HISS run on undercoordinated O with one Si neighbor near the interface of amorphous SiO2 on monolayer MoS2, a-SiO2 side of interface 2, d = 0.8 Å (remark: one site in one model; includes a wider rearrangement of the stack; the same calculation in HSE06 missed its lab check) finished: ε(+1/-1) − E_VBM (monolayer MoS2) = 0.93 eV
HSE06+D3(BJ) run on S-vacancy–F complex near the interface of h-BN on a single MoS2 layer, at a depth of 1.5 Å in single-layer MoS2 from interface 1 (remark: one site in one model; includes a wider rearrangement of the stack; this method missed its lab check) finished: ε(+1/0) − E_VBM (monolayer MoS2) = 1.18 eV, ε(0/-1) − E_VBM (monolayer MoS2) = 2.08 eV
TASK run on interstitial O near the interface of amorphous HfO2 on monolayer MoS2, 3.7 Å into the amorphous HfO2 from interface 2, bonded to 1 Hf + 1 O at charge +1, bonded to 3 Hf at charge -2 (remark: one site in one model; a metastable level in HSE06; the glass itself may hold the carrier; not converged with the cell's size; its depth differs with its charge; the same calculation in HSE06 missed its lab check) finished: ε(-1/-2) − E_VBM (monolayer MoS2) = 0.51 eV